Simulation summary

α-quartz SiO2, +2% uniaxial strain along [0001], other dimensions held by DFT (PBEsol) => strain energy 1.116 meV per atom, axial stress under uniaxial loading (tensile positive) 1.799 GPa
hexagonal In (space group P6/mmm, #191) by DFT (PBEsol) => density ρ 7.205 g/cm3, lattice parameter a 3.174 Å, unit-cell edge length c 3.034 Å [observed: In (distorted ccp, I4/mmm): density = 7.31 g/cm³]